1. MgCd [Pm-3m]: PBEsol mean density of states in a window of roughly ±0.2 eV centred on E_F 0.339 states/eV per atom
2. MoReS₄, 2D form: LDA (VWN) mean density of states in a window of roughly ±0.2 eV centred on E_F 0.552 states/eV per atom
3. GeBiInS4 [I-4m2], at 2 GPa: PBE mean density of states in a window of roughly ±0.2 eV centred on E_F 0.079 states/eV per atom
4. orthorhombic KYAl₂Sb₂ [Pmm2], at 3 GPa: PBE (remark: doubtful) mean density of states in a window of roughly ±0.2 eV centred on E_F 0.347 states/eV per atom
5. Nb2InC MAX phase [P63/mmc]: PBE mean density of states in a window of roughly ±0.2 eV centred on E_F 0.438 states/eV per atom
6. orthorhombic TiWSi₄ [Amm2]: PBE mean density of states in a window of roughly ±0.2 eV centred on E_F 0.537 states/eV per atom
7. orthorhombic AuAg₂Bi₂ [Cmce]: r²SCAN+D4 mean density of states in a window of roughly ±0.2 eV centred on E_F 0.419 states/eV per atom
8. hexagonal TaMoS₄ [P-6m2], -3.6% biaxial strain in the (0001) plane: r2SCAN mean density of states in a window of roughly ±0.2 eV centred on E_F 0.374 states/eV per atom
9. cubic MnRhNiSn [F-43m], at 15 GPa: r2SCAN mean density of states in a window of roughly ±0.2 eV centred on E_F 0.645 states/eV per atom, Fermi-surface average of v_F 4.607 10⁵ m/s, spin polarisation near the Fermi level -42.50 %, max. atomic spin moment m_s 3.818 Bohr magnetons
10. MoAl2 [P4/mmm], -0.75% biaxial strain in the (001) plane: PBE mean density of states in a window of roughly ±0.2 eV centred on E_F 0.502 states/eV per atom, Fermi-surface average of v_F 4.277 10⁵ m/s, energy difference ΔE with respect to the unstrained lattice 1.360 meV per atom, mean in-plane stress σ_∥ (positive = tensile) -1.476 GPa
11. tetragonal Ag₂PtH₄ [I4/mmm]: PBEsol mean density of states in a window of roughly ±0.2 eV centred on E_F 0.049 states/eV per atom
12. NbTi2Si2Ge [P2/m], +1.5% biaxial strain in the (001) plane: rSCAN mean density of states in a window of roughly ±0.2 eV centred on E_F 0.463 states/eV per atom